DFT results

Fe2CoNi2 (R-3m) | MACE-MPA-0 (machine-learned potential) | bulk modulus: 181 GPa
beta-tin Si (I41/amd) | PET-OMAD-S (machine-learned potential) | bulk modulus: 112 GPa; vs experiment: Si (diamond, Fd-3m): bulk modulus = 99 GPa
hexagonal diamond elemental tin (P6_3/mmc) | GFN1-xTB (tight binding) | bulk modulus: 58 GPa; vs experiment: Sn (I41/amd): bulk modulus = 54.5 GPa
perovskite Sc3AlN, on the lattice of Sc3InN | PET-OMat-S (machine-learned potential) | bulk modulus: 93 GPa
Ni2Mo (P63/mmc) | EAM (force field) | bulk modulus: 157 GPa
CsBa2PCl2 (P-6m2) | SevenNet-l3i5 (machine-learned potential) | bulk modulus: 21 GPa
ordered Mo0.4W0.6N (P-6m2) | PET-OMat-S (machine-learned potential) | bulk modulus: 352 GPa
Zr3Si5C4Ge4 (Pm) | PET-OMAD-S (machine-learned potential) | bulk modulus: 121 GPa
ZrPCl (P3m1) | PBE+D3(BJ) | bulk modulus: 32 GPa
Cu2GaAlO4 (P-3m1) | r²SCAN | bulk modulus: 181 GPa
PbSnI6 (lead tin iodide) (R3) | PBE+D3 | bulk modulus: 11 GPa
Laves phase CsBi2 (Fd-3m), on the lattice of RbBi2 | r²SCAN | bulk modulus: 36 GPa
PtPdTe2Se2 (Pm) | MACE-MPA-0 (machine-learned potential) | bulk modulus: 55 GPa
intermetallic CuAl3 (C2/m) | r²SCAN | bulk modulus: 105 GPa
fcc titanium | DFT-LDA | bulk modulus: 123 GPa; vs experiment: Ti (P63/mmc): bulk modulus = 104 GPa (293 K)
In6GaAlP8 (Pm) | PET-OMAD-S (machine-learned potential) | bulk modulus: 69 GPa
MoCr3Si4 (molybdenum chromium silicide) (R3) | MACE-MPA-0 (machine-learned potential) | bulk modulus: 184 GPa
beta-AlCo | MACE-MPA-0 (machine-learned potential) | bulk modulus: 190 GPa; vs experiment: bulk modulus = 162 GPa (CsCl type)
ordered Ga0.75Al0.25P (P-4m2) | GFN1-xTB (tight binding) | bulk modulus: 70 GPa
ordered Si0.5Ge0.5 (P3m1) | GFN1-xTB (tight binding) | bulk modulus: 77 GPa
zinc telluride | PET-MAD-S 1.6+D3(BJ) (machine-learned potential) | bulk modulus: 50 GPa; vs experiment: bulk modulus = 51 GPa (cubic ZnS type, mean cation polyhedral modulus, equals crystal's by symmetry)
elemental rhodium | GGA-PBEsol | bulk modulus: 299 GPa; vs experiment: bulk modulus = 270.4 GPa (298 K, isothermal)
intermetallic LaCoAl2 (Cmmm) | PET-OMat-S (machine-learned potential) | bulk modulus: 64 GPa
intermetallic ThCo2 (Fd-3m) | GGA-PBEsol | bulk modulus: 164 GPa